DFT results

MEAM (force field) predicts that PdNi (R$\bar{3}$m) has an average volume per atom of 13.2 Å³/atom.

DFT (PBE) gives In2GaPAs2 (P3m1) (remark: without LO-TO splitting) a highest Γ-point phonon frequency of 324 1/cm.

DFT (PBE) predicts that neutral H in an interstitial position ($\mathrm{H_{i}}$) in Cu (27-atom host supercell) has a largest displacement magnitude among host-lattice atoms of 0.040 Å.

DFT (PBEsol) predicts that the MoCrSiGe(001) surface (P2$_1$) (14.5-Å-thick slab) has an electronic density of states near the Fermi level (within about 0.2 eV) of 0.655 states/eV per atom, a spin polarization near the Fermi level of 15.54 % and a max. atomic spin moment m$_s$ of 2.074 Bohr magnetons.